Calculated properties

Calculations on Ba2NbO4 (I4/mmm) with r2SCAN yield a B$_{0}$ of 122 GPa.
With r2SCAN, we obtain for cubic Cu-Ga compound Cu$_{3}$Ga (Pm-3m, No. 221) a B$_{0}$ of 150 GPa.
With r2SCAN+rVV10, we obtain for orthorhombic cesium mercury zinc telluride Cs$_{2}$Hg$_{2}$ZnTe$_{4}$ (Ibam, No. 72) a B$_{0}$ of 22 GPa.
With r2SCAN+U, we obtain for orthorhombic F$_{2}$Ni$_{2}$O$_{3}$Se (Pnma, No. 62) a B$_{0}$ of 92 GPa.
With r2SCAN, we obtain for monoclinic sodium tin sulfide Na$_{2}$SnS$_{3}$ (C2/m, No. 12) a B$_{0}$ of 44 GPa.
Calculations on tetragonal Hf-Ta-Al compound HfTaAl$_{6}$ (I4mm, No. 107) with r2SCAN yield a B$_{0}$ of 126 GPa.
With r2SCAN+rVV10, we obtain for rhombohedral yttrium sulfide Y$_{2}$S$_{3}$ (R-3c, No. 167) a B$_{0}$ of 78 GPa.
Calculations on monoclinic Ca$_{2}$N$_{8}$Si$_{5}$ (Cc, No. 9) with r2SCAN yield a B$_{0}$ of 175 GPa.
With r2SCAN, we obtain for Lu3O4F (C2/m) a B$_{0}$ of 152 GPa.
Calculations on rhombohedral Na-Li-Zn compound Na$_{2}$Li$_{2}$Zn$_{15}$ (R-3m, No. 166) with r2SCAN yield a B$_{0}$ of 64 GPa.
With r2SCAN+rVV10, we obtain for rhombohedral CsGeH$_{3}$ (R3m, No. 160) a B$_{0}$ of 13 GPa.
With r2SCAN, we obtain for tetragonal La$_{3}$N$_{11}$Si$_{6}$ (P4bm, No. 100) a B$_{0}$ of 163 GPa.